First-principles data

Formula & Case & Functional & Remark & Result \\
\hline
gas-phase reaction SeH(hmds) → Se + SiMe3(NHSiMe3) & hmds: bis(trimethylsilyl)amido & ωB97M(2)//PBE0-D3(BJ) & not checked against measurements & molar enthalpy of reaction, Δ_rH_m, at 298 K 113.9 kJ/mol \\
gas-phase reaction ScBr3 → ScBr2 + Br & - & CCSD(T)//PBE0-D3(BJ) & not checked against measurements; the program warned about an electronic state & 298 K enthalpy of reaction 453.0 kJ/mol \\
ligand redistribution AlF3(g) + BCl3(g) → AlClF2(g) + BCl2F(g) & - & PW6B95-D3(BJ)//ωB97X-D3(BJ) & not checked against measurements & H(products) − H(reactants) at 298 K -38.2 kJ/mol \\
gas-phase reaction Al(Me-amd)Cl2 → Al(Me-amd)Cl + Cl & Me-amd: N,N'-dimethylacetamidinate & CCSD(T)//PBE0-D3(BJ) & not checked against measurements & 298 K enthalpy of reaction 515.1 kJ/mol \\
gas-phase reaction TaI5 + H2 → TaHI4 + HI & - & ωB97M-V//PBE0-D3(BJ) & not checked against measurements & molar enthalpy of reaction, Δ_rH_m, at 298 K 78.2 kJ/mol; Gibbs free energy change of the reaction at 298 K and 1 bar 66 kJ/mol; Gibbs free energy change of the reaction at 500 K and 1 bar 58 kJ/mol; Gibbs free energy change of the reaction at 700 K and 1 bar 49 kJ/mol \\
the gas-phase reaction HfCp2Cl2 + SiH(NH2)3 → HfHCpCl2 + Si(NH2)3(cyclo[CHCHCHCHCH]) & second reactant: a molecular model of a hydride on nitride; surface modeled: silicon nitride & PBE0-D3(BJ)//ωB97X-D3(BJ) & not checked against measurements & H(products) − H(reactants) at 298 K 145.4 kJ/mol \\
gas-phase reaction BH2OC(CH3)(CHC(CH3)(O)) → BHOC(CH3)(CHC(CH3)(O)) + H & - & rev-vdW-DF2//PBE0-D3(BJ) & not checked against measurements & 298 K enthalpy of reaction 250.3 kJ/mol \\
ligand redistribution MoO2Br2(g) + Al(CH3)2Cl(g) → MoO2BrCl(g) + Al(CH3)2Br(g) & - & CCSD(T)//ωB97X-D3(BJ) & not checked against measurements & H(products) − H(reactants) at 298 K 7.9 kJ/mol \\
the gas-phase reaction Al(N(CH3)2)2F → Al(N(CH3)2)F + N(CH3)2 & - & ωB97M(2)//PBE0-D3(BJ) & not checked against measurements & 298 K enthalpy of reaction 383.4 kJ/mol \\
gas-phase reaction Zr(N(CH3)2)3Cp → Zr(N(CH3)2)2(CH3N)Cp + CH3 & - & ωB97M(2)//PBE0-D3(BJ) & not checked against measurements & 298 K enthalpy of reaction 343.8 kJ/mol \\
gas-phase reaction Al(N(CH3)2)2(Me-amd) → Al(CH3NCH2)(N(CH3)2)(Me-amd) + H & Me-amd: N,N'-dimethylacetamidinate & PBE0-D3(BJ) & not checked against measurements & 298 K enthalpy of reaction 355.6 kJ/mol; ΔS_rxn (298 K, 1 bar) 130 J/(mol K) \\
protolytic elimination of HCl from WOCl4 + CH3OH to form WO(CH3O)Cl3 in the gas phase & - & r2SCAN-D4//ωB97X-D3(BJ) & the same calculation in ωB97M-V missed its lab check on transition metals' reaction enthalpies & H(products) − H(reactants) at 298 K -35.9 kJ/mol \\
gas-phase reaction cyclo[C(CH3)CH2CH2CH2CH2CH] → cyclo[C(CH3)CH2CH2CH2CHCH] + H & - & rev-vdW-DF2//PBE0-D3(BJ) & not checked against measurements & 298 K enthalpy of reaction 336.5 kJ/mol \\
gas-phase ligand exchange between Co(TMEDA)Cl2 and BH3 to give CoH(TMEDA)Cl and BH2Cl & tmeda: tetramethylethylenediamine & PBE0-D3(BJ)//ωB97X-D3(BJ) & not checked against measurements & H(products) − H(reactants) at 298 K 79.8 kJ/mol \\
gas-phase reaction AlCp → Al + Cp & - & rev-vdW-DF2//PBE0-D3(BJ) & not checked against measurements & 298 K enthalpy of reaction 380.6 kJ/mol \\
gas-phase reaction SiH3(OSiMe3) → SiH2 + SiMe3(OH) & - & ωB97M(2)//PBE0-D3(BJ) & not checked against measurements & molar enthalpy of reaction, Δ_rH_m, at 298 K 331.3 kJ/mol \\
gas-phase reaction InMe2(dmp) + NH3 → InMe(NH2)(dmp) + CH4 & dmp: 3-dimethylaminopropyl & ωB97M-V//PBE0-D3(BJ) & not checked against measurements & molar enthalpy of reaction, Δ_rH_m, at 298 K -39.1 kJ/mol; Gibbs free energy change of the reaction at 298 K and 1 bar -35 kJ/mol; Gibbs free energy change of the reaction at 500 K and 1 bar -33 kJ/mol; Gibbs free energy change of the reaction at 700 K and 1 bar -31 kJ/mol \\
gas-phase reaction Si(CH3)3(N(CH3)2) + SiH3NHSiH3 → Si(CH3)3(N(SiH3)2) + HN(CH3)2 & second reactant: a molecular model of an imide bridge; surface modeled: silicon nitride & CCSD(T)//ωB97X-D3(BJ) & not checked against measurements & H(products) − H(reactants) at 298 K -17.8 kJ/mol \\
the gas-phase addition MoO2Br2 + HI → MoO(OH)Br2I & - & PW6B95-D3(BJ)//ωB97X-D3(BJ) & not checked against measurements & H(products) − H(reactants) at 298 K -2.4 kJ/mol \\
protolytic elimination of HCl from TaCl5 + N2H4 to form Ta(NH2NH)Cl4 in the gas phase & - & PBE0-D3(BJ)//ωB97X-D3(BJ) & the same calculation in ωB97M-V missed its lab check on transition metals' reaction enthalpies & H(products) − H(reactants) at 298 K -23.0 kJ/mol \\
gas-phase reaction MoO3 → MoO2 + O & - & optB88-vdW//PBE0-D3(BJ) & not checked against measurements & 298 K enthalpy of reaction 628.0 kJ/mol \\
gas-phase reaction Al(N(CH3)2)2(MeCp) → Al(N(CH3)2)(MeCp) + N(CH3)2 & - & r2SCAN+rVV10//PBE0-D3(BJ) & not checked against measurements & 298 K enthalpy of reaction 322.9 kJ/mol \\
gas-phase reaction Rh(EtCp)(CO)2 → Rh(CO)2 + EtCp & - & ωB97M(2)//PBE0-D3(BJ) & not checked against measurements; far from the other functionals & 298 K enthalpy of reaction 410.3 kJ/mol \\
the gas-phase abstraction SiH2Cl2 + H → SiH2Cl + HCl & - & PW6B95-D3(BJ)//ωB97X-D3(BJ) & - & H(products) − H(reactants) at 298 K 30.3 kJ/mol \\